First-principles data

formula; space group; system; functional; average nearest-neighbor distance [angstrom]; average of the 12 shortest interatomic distances from the W site [angstrom]
WAl; R-3m; cell parameters taken from TiAl; DFT-PBE; 2.866; 2.874